{"formula": "low-density a-InGaZnO4 model with ρ = 4.75 g·cm⁻³", "case": "O atom (neighbours Zn at 1.90 Å (which has 3 O), Ga at 1.94 Å (4 O), Zn at 1.98 Å (4 O), In at 2.48 Å (6 O)), pristine, quenched model 2", "xc": "r²SCAN", "remark": "not checked against measurements; a learned potential made the glass", "initial-state oxygen 1s core-electron binding energy minus its mean value in the film without defects [eV]": 0.59}